Calculated properties

Crystal  Symmetry  Case  Method  Calculated VBM–CBM gap [eV]  experiment
cubic dititanium carbide  -  -1.6% biaxial strain in the (110) plane  PBEsol  0.00  -
ordered AlP0.5As0.5  P-4m2  -  HSE06  1.92  -
B1 calcium sulfide  -  -  GW (G0W0 from PBE)  4.18  band gap = 4.41 eV
GeSi11  C2  +1.5% shear strain between [100] and [010]  HSE06@PBE  1.06  -